Task: estimate the r2SCAN meta-GGA result for vacant O site in amorphous InGaZnO4 (3 K/ps quench) (structure 2, 168 atoms per cell) (remark: a learned potential made the glass; not checked against measurements; the RPA puts such levels lower in energy).
Answer: (+2/0) charge transition level below the conduction band minimum, between the most stable site of each charge state -0.42 eV